At the HSE06 level, Ca₄Pb₄FeAl₃V₄O₂₄ (P-43m) shows a computed band gap of 2.2 eV.
According to r2SCAN+rVV10, RbPb₂BiSe₄ (R-3m) has a computed band gap of 0.8 eV.
At the HSE06 level, Ge₇SiO₁₆ (Fmmm) shows a computed band gap of 4.1 eV.
At the HSE06 level, Cu₂CdO₄ (Fddd) shows a computed band gap of 2.2 eV.
According to HSE06, Sr₃Cu₃Mn₂O₄Se₃ (Pm) has a computed band gap of 0.0 eV.
At the HSE06 level, HgGa₂S₃Br₂ (Amm2) shows a computed band gap of 2.5 eV.
At the HSE06 level, NaLiLa₄Co₂O₁₂ (R-3) shows a computed band gap of 1.9 eV.
At the r2SCAN+D4 level, Sc₃RhS₆ (C2/c) shows a computed band gap of 1.6 eV.
At the r2SCANh level, LiBeVO₄ (I-4) shows a computed band gap of 5.0 eV.
At the r2SCAN+rVV10 level, CaPt₂As (Pnma) shows a computed band gap of 0.0 eV.
At the PBEsol level, Y₂Sc₂HfN₅ (R-3m) shows a computed band gap of 0.0 eV.
According to HSE06, KSr₁₆Bi₇Sc₇IO₄₈ (P-1) has a computed band gap of 3.6 eV.
According to PBE0, AlV(P₂O₇)₂ (P2₁) has a computed band gap of 3.1 eV.
According to r2SCAN, PdPt₂As (Cmcm) has a computed band gap of 0.0 eV.
According to r2SCAN, LiAgZnSiO₄ (I-4) has a computed band gap of 1.7 eV.
At the HSE06 level, Al6GeTcSi16O42(O2)3 (P1) shows a computed band gap of 3.5 eV.
According to DD-RSH-CAM with spin-orbit coupling, Cd₈Be₃O₁₁ (Cc) has a computed band gap of 2.9 eV.
According to DD-r2SCANH, Al₃Si₃₃BC₃₆ (Cm) has a computed band gap of 3.3 eV.
According to r2SCAN, Cs₆K₃Al₃H₄F₁₄ (Immm) has a computed band gap of 4.6 eV.
At the r2SCAN+D4 level, GaAl₂Se₃ (C2/m) shows a computed band gap of 2.1 eV.
According to HSE06, Rb2MgBr2Cl2 (I4/mmm) has a computed band gap of 5.2 eV.
At the r2SCAN level, NaCaPd₈Al₂ (P4/nmm) shows a computed band gap of 0.0 eV.
According to HSE06, Rb₂VSe₃ (Fmmm) has a computed band gap of 2.2 eV.
At the HSE06 level, Ge₃SiO₈ (Cmmm) shows a computed band gap of 4.4 eV.